Calculations on a neutral Mn vacancy (site 1 of 4) in TiTa3Mn8 in P3m1 (36-atom cell, from the pure elements) with DFT (r2SCAN) (remark: doubtful: the cells may be in different spin or electronic states, so their differences needn't come from the stated change) yield a formation enthalpy of 1.95 eV.